First-principles data

We ran r²SCAN on orthorhombic Ga2Sb4N3As3 in Pmm2 (remark: without LO-TO splitting) and found that its top optical phonon is 465 cm⁻¹.
When SrMg2Bi2 in I4/mmm (+2% biaxial strain in the (001) plane) is calculated with optB88-vdW (remark: without LO-TO splitting), the top optical phonon is 234 cm⁻¹.